DFT results

## marcasite FeTe2 (Pnnm), (001) surface, 7.7 Å film
DFT (PBEsol) results
remark: doubtful
work function Φ: 4.79 eV

## LiMgPdSn-type VFeCoSi, (110) facet, 4.0-Å-thick slab
DFT (PBEsol) results
electronic DOS in a window of about ±0.2 eV centered on the Fermi energy: 0.971 states/eV per atom
spin polarization around the Fermi energy: 3.49 %
highest spin magnetic moment among all atomic sites: 0.400 μ_B

## CdI2-type MgI₂, ultrathin sheet, 3-layer
PBE+D3(BJ) results
remark: doubtful: the result may have an error that comes from the set-up or the analysis
electron effective mass: 0.40 m₀

## BiI₃ (P3̄1m), ultrathin sheet, layer count 1
HSE06 hybrid DFT results
EA: 3.78 eV

## FeOCl-type ZrNBr, ultrathin sheet, 2-layer
r2SCAN+D3(BJ) results
electron effective mass: 0.34 m₀

## Li2IrOsO6 (R-3), neutral Ir vacancy, 40-atom cell, from the pure elements
DFT (PBE) results
remark: doubtful
defect formation enthalpy ΔH_f: 1.71 eV

## Al₂PAs (P4̄m2), (100) facet, 6.0-Å-thick slab
PBE+D3 results
E_vac − E_VBM: 5.46 eV

## TaRu₂Al (P4/mmm), (110) facet, 8.8-Å-thick slab
r2SCAN meta-GGA results
remark: doubtful: it includes the strain energy of another functional's geometry
surface energy γ: 2.58 J m-2

## GeSi₉ (I4̄), substitutional Sb on the Si site (site 1 of 3), on 1 of 27 sublattice sites
DFT (PBEsol) results
ΔE_sub: 0.93 eV

## FeMnSSe (R3m)
SevenNet-l3i5 (machine-learned potential) results
atomic volume: 13.9 Å³/atom

## ZrSe₃ (P2₁/m)
PBE+D3(BJ) results
electronic DOS in a window of about ±0.2 eV centered on the Fermi energy: 0.104 states/eV per atom

## Ga₂BAs₃ (P3m1), (112̄0) facet, 3.9-Å-thick slab
PBE+D3(BJ) results
EA: 3.75 eV